Computed values

We ran HSE06 on r2SCAN geometries on an O atom (bonded to 3 In and 1 Zn at 2.01 to 2.26 Å) in amorphous phase of In-Ga-Zn-O with 2:1:3 cation stoichiometry (undefected host, quenched structure no. 3) (remark: such values missed their lab check; a learned potential made the glass) and found that its oxygen-17 quadrupolar coupling C_Q is 2.29 MHz.
When an O vacancy in amorphous In-Ta oxide (In:Ta = 5:1) (mean over sites, Fermi level at the conduction band minimum, against ½O2) is calculated with HSE06 (relaxed in HSE06) (remark: a learned potential made the glass; not checked against measurements; single trapped electrons weren't searched, and may be lower in hybrids; some of its traps are shallow in r2SCAN, and may ionise in a larger cell; at some sites another trap is over 1 eV lower), the E_f (q = 0) is 3.35 eV.
We ran rev-vdW-DF2 on an ordered monolayer of the alkyne C14H26 (R-C≡CH → RCC* + ½ H2, R = dodecyl) on bare RuAl(110) (3.99 molecules per nm², 1 per cell) (remark: not checked against measurements; r2SCAN+rVV10's magnetism here may be an artefact) and found that its grafting energy per molecule from the vapour onto the ungrafted surface (favourable when negative) is -3.22 eV, its ΔE_rxn per unit area (vs uncoated surface + gas, negative if exothermic) is -12.8 eV/nm² and its bare-substrate work function is 4.97 eV.
We ran PBEsol ΔSCF on r2SCAN+rVV10 geometries on a surface O atom (bonded to H and Hf, and to Ti of the adsorbate; 0.3 Å below the adsorbate-free surface's top heavy atom) beside intact adsorbed Ti(OMe)4 on amorphous HfO2 with 6.7 OH per nm² (coverage 0.84 per nm²) (remark: its lab check passed, but had no case like this; one small patch, and a learned potential made the glass; a bond of the surface opens) and found that its O 1s binding energy (referenced to the vacuum level of the adsorbate-free surface, calibrated to one measured line) is 536.24 eV and its XPS chemical shift of O 1s from the substrate component is 1.73 eV.
We ran B3LYP-D4/C-PCM on the third transition state in the aqueous cleavage of the Si-C bond of SiF3-CH=CH2 (a cluster model of a low-k film, as made or after a plasma) by water (3 further explicit waters, in pure water, associative path; at this point: Si-O forms, Si-C breaks and 2 H transfers) and found that its Si–C distance to the leaving group is 1.981 Å, its magnitude of the imaginary wavenumber is 828 cm⁻¹, its r(Si–O, forming) is 3.274 Å and its ∠(incoming group···central atom–leaving group) is 54 degrees.
When a Na-on-Si substitution in Si₂ON₂ in Cmc2₁, orthorhombic (under the most favourable growth conditions for the dopant, Δμ_Na = -1.18 eV and Δμ_Si = -1.6 eV relative to the elemental phases) is calculated with r2SCAN with HSE06 band edges (remark: not converged with the cell's size; not checked against measurements), the defect formation energy at the valence band maximum (q = -1) is 11.21 eV.
We ran HSE06 on interstitial C near the interface between nitrided SiO₂ and the polar faces of 4H-SiC (5.4 Å into the 4H-SiC from interface 2, the C face, (000-1), of 4H-SiC against nitrided SiO2, bonded to 1 C + 2 Si at charge +2, bonded to 4 Si at charge -2) (remark: one site in one model; this method missed its lab check) and found that its Fermi contact term of the C1̄3 hyperfine interaction on the highest-spin-density atom, charge state -1 is 40.5 MHz.
We ran PBEsol on the band of the antisymmetric deformation of CH3 bonded to three Mo (the higher in wavenumber of 2 such; one mode per cell) at the reacting site after the step Pt(MeCp)Me3 → Pt(MeCp)Me2* + Me* on bare molybdenum (110) substrate (lateral cell size 1.1 nm²) (remark: not checked against measurements; other bonds also changed, which the equation doesn't show; the product may have lower forms) and found that its per-cell infrared absorption intensity for light polarized normal to the surface is 0.0 km/mol.
We ran r2SCAN on an Ir-on-Al substitution in ordered Sc₀.₁₂₅Al₀.₈₇₅N in Cm, monoclinic (alloy with ordered site occupancy, 2a crystallographic site with 4 adjacent nitrogen atoms, 1.91 Å away on average) and found that its shortest Ir–N bond length, q = -2 is 2.06 Å, its Ir dopant offset from the lattice site at q = -2 is 0.48 Å, its shortest Ir–N bond length, q = -3 is 2.05 Å, its Ir dopant offset from the lattice site at q = -3 is 0.59 Å, its shortest Ir–N bond length, q = -4 is 2.16 Å and its Ir dopant offset from the lattice site at q = -4 is 0.67 Å.
We ran rev-vdW-DF2 on an adsorbed Rh cluster of 3 atoms on alpha-cristobalite SiO₂ (101) having 4.9 NH₂ sites per nm² (lowest-lying isomer found, unreacted with the support) (remark: the same calculation in r2SCAN+rVV10 missed its lab check; rests on an intact structure that is metastable against reacting with the surface; the surface is metastable, as it has a lower form) and found that its energy gain per atom on clustering of isolated adatoms (positive if clustering is favorable) is 0.62 eV, its E/atom above the bulk metal is 3.01 eV and its average binding energy per atom of the supported cluster, free-atom reference (positive = bound) is 3.10 eV.
When an In atom (bonded to 6 O; 2.74 Å from the defect) at an O vacancy holding one H (charge +1; as H on metal; the missing O was bonded to 4 In; nearest metals In at 2.0 Å, In at 2.4 Å, In at 2.5 Å, In at 2.7 Å and Zn at 3.1 Å) in amorphous In-Zn mixed oxide with a molar In-to-Zn ratio of 5:1 is calculated with HSE06 on r2SCAN geometries (remark: such values missed their lab check, which had only other elements; a learned potential made the glass), the C_Q(¹¹⁵In) is 275 MHz.
We ran LAK with a full core hole on r2SCAN geometries on an O atom (neighbours Ga at 1.83 Å (which has 4 O), Ga at 1.96 Å (5 O), In at 2.10 Å (6 O)) in low-density a-InGaZnO₄ model with ρ = 4.75 g·cm⁻³ (melt-quench model no. 6, without defects, 1 eV smearing, energy calibration from the experimental ZnO peak position) (remark: such values missed their lab check; a learned potential made the glass) and found that its O K-edge absorption onset at a cross section of 0.25 Mb is 532.13 eV, its center of gravity of the O K-edge absorption from 528 to 548 eV is 538.62 eV, its X-ray absorption peak energy Ep (O K edge, 1st of 3 peaks) is 535.2 eV, its E_peak (O K-edge XAS, 2nd of 3 peaks) is 539.0 eV and its O K-edge XANES peak position (peak 3 of 3) is 542.1 eV.
We ran ωB97M-V//r2SCAN+rVV10 on the reaction Ga* + 3 F* + 3 CF3COOH(g) → Ga vacancy + Ga(CF3COO)3(g) + 3 HF(g) at a top Ga atom (originally bonded to 5 F) on five-coordinate site of GaF₃(011̄2) (lateral cell area of 2.01 nm²) (remark: r2SCAN+rVV10 missed its lab check on which materials etch) and found that its energy change of the overall reaction per etched atom is 4.08 eV.
We ran r2SCAN on a Ga atom (bonded to 4 O at 1.80 to 1.89 Å) in amorphous phase of In-Ga-Zn-O with 1:4:1 cation stoichiometry (undefected host, quenched structure no. 5) (remark: such values missed their lab check; a learned potential made the glass; the sign means little, as η is near 1) and found that its ⁷¹Ga NMR quadrupolar coupling parameter C_Q is 19.5 MHz and its quadrupolar asymmetry is 0.93.
We ran PBEsol on r2SCAN geometries on Sn migration by the vacancy mechanism in IrAl in Pm-3m (starting from Sn on Ir's site and a vacancy of Ir, whose lowest pair has Sn moved to Al's site) (remark: not checked against measurements; a lower resting form in this method isn't counted; activation energies built on it missed their lab check) and found that its 3D migration barrier is 4.12 eV and its energy of the highest solute–vacancy exchange transition state above the lowest-energy solute–vacancy pair is 4.12 eV.
We ran PBEsol on HSE06 geometries on Mo at a substitutional site in diamond (C) (charge +1, spin 1/2, about C2v symmetry, nucleus: C with 4 C at 1.52 to 1.55 Å, 3.97 Å from the atom with the most spin, mean of 4 alike) and found that its isotropic ¹³C hyperfine coupling constant is 1.84 MHz, its dipolar ¹³C hyperfine coupling constant T (A∥ = a_iso + 2T) is 0.54 MHz and its ∫(ρ↑ − ρ↓) dV over the atom's Voronoi cell is 0.002 electrons.
When a three-Hf-backed O dangling-bond trap near the amorphous HfO₂/single-layer MoS₂ interface (1.4 Å into the amorphous HfO2 from interface 2, total charge 0, reaction: O-H + H′2 → O-H′ + HH′) is calculated with HSE06+D3(BJ) (remark: one path at one site in one model; not checked against measurements), the initial-state energy EIS referenced to the isolated neutral passivated dangling bond and H₂(g) is 0.22 eV and the product-state energy referenced to the isolated neutral passivated defect and gaseous H₂ is 0.22 eV.
We ran r2SCAN with HSE06 band edges on a Ru-on-Al substitution in ordered In₀.₂₅Al₀.₇₅P in P4̄3m, cubic (chemically ordered alloy, growth conditions giving the lowest formation energy, Δμ(Ru) = -0.72 eV, Δμ(Al) = -0.82 eV with respect to elemental Ru and Al) (remark: not checked against measurements) and found that its defect formation energy at the valence band maximum (q = +3) is 2.02 eV, its defect formation energy at the valence band maximum (q = +2) is 1.46 eV, its defect formation energy at the valence band maximum (q = +1) is 1.44 eV, its defect formation energy at the valence band maximum (q = 0) is 2.51 eV, its defect formation energy at the valence band maximum (q = -1) is 4.33 eV and its defect formation energy at the valence band maximum (q = -2) is 6.66 eV.
We ran rev-vdW-DF2 on the band of the Co-O stretch of O bonded to three Co and Mo (mixed with the Mo-O stretch of O bonded to three Co and Mo; one mode per cell) at the reacting site after the step MoOCl4 → MoOCl3* + Cl* on bare cobalt (0001) substrate (lateral cell size 0.8 nm²) (remark: the product may have lower forms) and found that its avg. bond length (stretching bonds) is 2.012 Å.
We ran dielectric-dependent r2SCAN hybrid on r2SCAN geometries on Na on Al's site at the threading screw (c-type) dislocation in AlN in P63mc (Burgers vector [0001], line along [0001], lowest core structure found, one defect per 10.0 Å of line) (remark: the same calculation in r2SCAN missed its lab check in Si) and found that its Eb to the dislocation (q = -2, Eb > 0 attractive) is 3.78 eV.
When bare m-WO₃(001) with adsorbed ZrCl₄ (molecular adsorbate, areal density 0.92 nm⁻²) is calculated with r2SCAN+rVV10, the slab deformation energy is 0.91 eV, the deformation energy of the adsorbate is 0.71 eV, the interaction energy between the distorted adsorbate and distorted surface is -3.23 eV, the nonlocal dispersion component of E_ads is -0.59 eV, the ΔZPE of adsorption is 0.03 eV and the highest-frequency harmonic mode of the adsorbate is 403 cm⁻¹.
When a C–Al defect pair (C_B–Al_B) in h-BN in P6₃/mmc, hexagonal (at the measured lattice, charge 0, spin 1/2, about C1 symmetry, nucleus: B with 3 N at 1.43 to 1.44 Å, 2.47 Å from the atom with the most spin) is calculated with HSE06 (remark: in a test radical the isotropic part was over 25% off the all-electron value), the boron-11 hyperfine tensor eigenvalue closest to zero is -0.62 MHz, the principal ¹¹B hyperfine coupling constant with the second-largest absolute value is 1.56 MHz, the ¹¹B hyperfine tensor eigenvalue of largest magnitude is 6.05 MHz and the part of the ¹¹B hyperfine constant a_iso due to core-electron spin polarization is -3.28 MHz.
We ran r2SCAN+rVV10//rev-vdW-DF2 on the reaction IrCl(CO)3* → Ir(CO)3* + Cl* on Si-terminated IrSi(011) (axes b < a < c) precovered with 7.6 CH3 per nm² (1.57 nm² cell) (remark: the same calculation in rev-vdW-DF2 missed its lab check on clean surfaces' barriers; the saddle has no imaginary mode on a rigid slab; the surface itself rearranges; the layer rearranges into a higher form than its reference, and a lower one may exist) and found that its transition-state energy relative to the gas-phase reactant is 0.08 eV.
When one impact of a neutral 25 eV F atom on Si(100)-(2×1), with one Br on each dimer atom (incident along the normal, on a line that passes 0.93 Å from Br 2.1 Å above the top and 0.70 Å from Si at the top, slab at 0 K, depths below the host's highest atom, negative above it) is calculated with r2SCAN molecular dynamics (remark: one trajectory, not a mean), the distance from the projectile to the nearest atom at 561.2 fs is 1.64 Å.
When a Rh-on-Zn substitution in wurtzite ZnO (+2 charge state, S = 1/2, symmetry close to Cs) is calculated with DD-PBE0 on HSE06 geometries, the total net spin on oxygen atoms is 0.35 electrons, the total net spin on rhodium atoms is 0.63 electrons and the total net spin on zinc atoms is 0.03 electrons.
When thermal ABC-type ALD of Mo₅Si₃ (A = MoCl₄, B = SiH₄, C = H₂) on Si-terminated Mo₅Si₃(110) (doses: 10 Pa for 2 s then 100 Pa for 10 s then 100 Pa for 10 s, with 5 s purges) is calculated with a mean-field microkinetic model on r2SCAN+rVV10//rev-vdW-DF2 (worse than guessing on published processes) (remark: this model missed its lab check; some by-products' volatility is assumed; no growth of Mo5Si3; that may be false, as this functional puts deposition too far uphill), the net Mo gain per ALD cycle at a substrate temperature of 100 °C is 0.00 atoms/nm², the net Si gain per ALD cycle at a substrate temperature of 100 °C is 0.00 atoms/nm², the net Mo gain per ALD cycle at a substrate temperature of 200 °C is 0.00 atoms/nm², the net Si gain per ALD cycle at a substrate temperature of 200 °C is 0.00 atoms/nm², the net Mo gain per ALD cycle at a substrate temperature of 300 °C is 0.00 atoms/nm² and the net Si gain per ALD cycle at a substrate temperature of 300 °C is 0.0075 atoms/nm².
When one impact of a neutral 35 eV Ar atom on bare amorphous Al2O3 (incident along the normal, aimed at a point 0.1 Å from the middle of the widest gap between the top atoms, on a line that passes 0.60 Å from O 1.6 Å below the top and 1.78 Å from Al 1.7 Å below the top, slab at 0 K, depths below the host's highest atom, negative above it) is calculated with r2SCAN molecular dynamics (remark: one trajectory, not a mean; a learned potential made the glass), the projectile depth in the 32.8 fs snapshot is 1.36 Å, the projectile depth in the 45.5 fs snapshot is 1.87 Å, the projectile depth in the 101.2 fs snapshot is 2.44 Å, the projectile depth in the 148.7 fs snapshot is 1.62 Å, the projectile depth in the 202.8 fs snapshot is -0.20 Å and the projectile depth in the 237.3 fs snapshot is -1.42 Å.
When a freestanding [0001]-oriented nanowire, 2.05 nm in diameter, of MoP in P6̄m2, hexagonal (73 atoms per unit cell, composition Mo₃₇P₃₆) is calculated with PBEsol on rescaled r2SCAN geometries (remark: not checked against measurements), the excess energy with respect to bulk at 0 K with metallic molybdenum as the reference for surplus atoms is 0.444 eV per atom and the nominal-area surface energy γ (0 K, excess atoms at the chemical potential of bulk Mo metal) is 2.57 J/m2.
When the aqueous cleavage of the Al-As bond of Al(OH)2(H2O)-AsH2 (a cluster model of AlAs) by HF (3 further explicit waters, etchant at 1 mol/L, a path on which the metal first binds the new group) is calculated with PBE0-D3(BJ)/SMD//B3LYP-D4 (remark: this method missed its lab check; the change with temperature is unreliable; the metal has fewer neighbors than in many solids, so may react far more easily than its film; the metal may hold too few waters; ωB97M-V's barriers on metals are below measured ones), the log10(k_Eyring/s⁻¹) per bond at 80 °C with 1 mol/L etchant is 6.2.
When adsorbed CH₂CHC on Al-terminated Ni₂Al₃(101̄1) is calculated with rev-vdW-DF2 (remark: this method missed its lab check), the ΔEf [CH₄(g)/H₂(g) reference] is 2.66 eV.
We ran r2SCAN+rVV10 on rev-vdW-DF2 geometries on an ordered monolayer of the alcohol C10H5F17O (R-OH → RO* + ½ H2, R = 1H,1H,2H,2H-perfluorodecyl) on bare Al(111) (2.9 molecules per nm², 1 per cell) (remark: not checked against measurements) and found that its bare-substrate work function is 4.13 eV.
We ran DD-r2SCAN on Ir on Ge's site in rutile GeO2 in P42/mnm (in its lowest form at each charge) (remark: the supercell may bias an open shell's anisotropy; not checked against measurements) and found that its rate of change of the formation energy with equibiaxial tensile strain in (001), charge +1, Fermi level at the top of the valence band is -37 meV/% and its dE_f/dε (uniaxial stress ∥ [100], tensile ε > 0, q = +1, EF = E_VBM) is -10 meV/%.